DFT results

PtNi2I9 [P3, trigonal]; MACE-MPA-0 (machine-learned potential); highest phonon frequency at q = 0 for the cell used in the calculation: 148.7 cm^-1
Ga8Se3S5 [Cm]; rev-vdW-DF2; mean interatomic distance between selenium and its 3 nearest neighbouring atoms: 2.464 angstrom; mean interatomic distance between sulfur and its 3 nearest neighbouring atoms: 2.362 angstrom